DFT results

r²SCAN gives an O atom (neighbours Ga at 1.81 Å (which has 4 O), Ga at 1.85 Å (4 O), Zn at 1.96 Å (4 O)) in amorphous InGaZnO4 with a low mass density of 4.75 g cm⁻³ (sample 5, generated by quenching, no defect introduced) (remark: not checked against measurements; a learned potential made the glass) an O 1s binding energy shift in the initial-state approximation, relative to the O mean in the pristine film of 0.15 eV.